crystal  symmetry  system  functional  atomic volume [Å^3/atom]
trigonal ordered K0.5Rb0.5AlGeO4  No. 143  (0001) biaxial strain, ε = +3%  DFT-PBEsol  16.7
orthorhombic ordered In0.75Ga0.25Te0.5Se0.5  No. 22  -  DFT-r2SCAN  30.0
HgP2  P21/c  -  DFT-PBE  24.0
orthorhombic Ni2InBi  No. 31  (010) biaxial strain, ε = +3%  PET-OMAD-S (machine-learned potential)  17.2